Calculations on the etch step (*Si)SiF3 + HF(g) + H2O(g) → *SiH + H2O(g) + SiF4(g) (HF breaking the last Si-Si back bond, with H2O as the proton's relay; once the site has reacted with 2 HF) on Si(111) covered by 1 ML H (one per top Si atom) (1.15 nm² cell) with RPBE//r2SCAN+rVV10 (remark: r2SCAN+rVV10 missed its lab check on barriers; a lower path may exist) yield a barrier height measured from the adsorbed state of 1.43 eV, an ETS − E_separated reactants of 1.16 eV and a reverse barrier from the adsorbed products of 2.07 eV.
Calculations on the etch step Br2(g) → Br (on a further H) + Br (on the site's own Ge and its neighbour Ge), with the surface's Ge-Ge (the named bond) and Ge-Ge and Ge-H parted, which frees HBr (the first reaction of Br2 near the Ge-Ge back bond of (*Ge)(*GeH)GeBr2; once the site has reacted with 1 HBr) on Ge(110), with one H on each top Ge atom (1.36 nm² cell) with rev-vdW-DF2//r2SCAN+rVV10 (remark: r2SCAN+rVV10 missed its lab check on barriers; a lower path may exist; another bond may react more easily) yield a barrier height measured from the adsorbed state of 0.37 eV, an ETS − E_separated reactants of -0.13 eV and an activation energy of the reverse reaction of 1.02 eV.